Computed values

We ran r²SCAN+rVV10 on Li2TlPdBr6 [P-1] and found that its d_NN(Pd–Br) is 2.49 angstrom, its d_NN(Li–Br) is 2.61 angstrom and its d_NN(Tl–Br) is 3.20 angstrom.

We ran r2SCAN meta-GGA on platinum copper silicide (Pt3CuSi5) [C2/c] and found that its d_NN(Pt–Si) is 2.42 angstrom and its d_NN(Cu–Si) is 2.51 angstrom.

When yttrium nickel carbide (Y2NiC4) [Ibam] is calculated with r2SCAN meta-GGA, the unscreened Drude plasma frequency ħω_p is 2.67 eV, the lowest principal unscreened plasma frequency is 1.94 eV, the lowest plasmon energy is 14.49 eV, the fraction of incident sunlight absorbed by an opaque specimen is 55 %, the T_lum (film thickness 10 nm) is 36 % and the hyperbolic bandwidth is 0.00 eV.

When thallium manganese tin chloride (Tl2MnSnCl6) [R-3] is calculated with r²SCAN+U+rVV10, the formation enthalpy is -1.28 eV/atom.

We ran r2SCAN meta-GGA on the Ta-Ni-Au compound Ta2Ni2Au [P4/mbm] and found that its electronic density of states N(E_F) with SO coupling is 0.83 per eV per atom.

When sodium barium zirconium fluoride (NaBaZrF7) [Pnma] is calculated with HSE06 hybrid DFT, the theoretical E_g is 8.56 eV.

When Ca2La [Cmcm] is calculated with r2SCAN meta-GGA, the principal EFG component V_zz at the La site is -6.64 ×10²¹ V/m², the La quadrupolar asymmetry parameter η_Q is 0.57, the magnitude of the La quadrupole coupling constant is 33.1 MHz and the highest pure quadrupole resonance frequency of lanthanum is 6.84 MHz.

We ran r2SCAN meta-GGA on the Sr-Cu-Zn-Ga compound Sr2Cu4Zn3Ga [P-4m2] and found that its CIELAB lightness L* is 90, its CIELAB red-green coordinate a* is -1, its b* value is 3 and its colour coordinate C* (CIELAB) is 3.

When the Ca-Ni-Zn compound CaNi2Zn4 [I4/mmm] is calculated with r2SCAN meta-GGA, the unscreened Drude plasma frequency ħω_p is 4.57 eV, the lowest principal unscreened plasma frequency is 3.67 eV, the lowest plasmon energy is 12.65 eV, the Q_LSP (−ε′/ε″) at 633 nm is 0.18, the fraction of incident sunlight absorbed by an opaque specimen is 39 % and the T_lum (film thickness 10 nm) is 35 %.

We ran r²SCAN+rVV10 on potassium lithium zinc bromide (KLiZn2Br6) [C2/c] and found that its d_NN(Zn–Br) is 2.38 angstrom, its d_NN(Li–Br) is 2.48 angstrom and its d_NN(K–Br) is 3.12 angstrom.

When titanium aluminum nitride (Ti3AlN) [Cmcm] is calculated with r2SCAN meta-GGA, the principal EFG component V_zz at the Al site is 2.87 ×10²¹ V/m², the Al quadrupolar asymmetry parameter η_Q is 0.54, the magnitude of the Al quadrupole coupling constant is 10.2 MHz, the highest pure quadrupole resonance frequency of aluminum is 2.91 MHz, the principal EFG component V_zz at the N site is 0.76 ×10²¹ V/m² and the N quadrupolar asymmetry parameter η_Q is 0.43.

We ran r2SCAN meta-GGA on Cs2GaF5 [P4/mmm] and found that its formation energy relative to the convex hull is 0.0 meV/atom, its E_coh is 4.13 eV/atom and its ρ is 4.15 g/cc.

When copper magnesium oxide (Cu3MgO4) [Pmm2] is calculated with r²SCAN+U, the formation energy relative to the convex hull is 39 meV/atom and the ρ is 5.83 g/cc.

We ran r²SCAN+U on rubidium copper nickel oxide (Rb2CuNiO4) [Fdd2] and found that its max. atomic-sphere spin moment m_s is 0.87 μ_B and its energy by which the best altermagnetic configuration is favored over the best non-altermagnetic one is -1.2 meV per magnetic atom.

We ran r²SCAN+rVV10 on barium cobalt plutonium selenide (BaCoPuSe3) [Cmcm] and found that its theoretical E_g is 0.00 eV.

When potassium lanthanum erbium selenide (K3LaEr2Se6) [C2/m] is calculated with r²SCAN+rVV10 shifted to the HSE06 gap (remark: 4f levels left out), the direct optical absorption onset E_onset at 1 μm⁻¹ is 3.44 eV, the theoretical energy difference ΔE (absorption onset minus band gap) is 0.60 eV, the direct optical absorption onset E_onset at 10 μm⁻¹ is 3.62 eV, the α_direct at λ = 589 nm is 0.00 per μm and the theoretical maximum power conversion efficiency of a 0.5 μm thick solar cell from direct absorption is 1.3 %.